ScCrO$_3$ [Pnma] was studied in r2SCAN, where its net moment equals 0.60 μB per atom.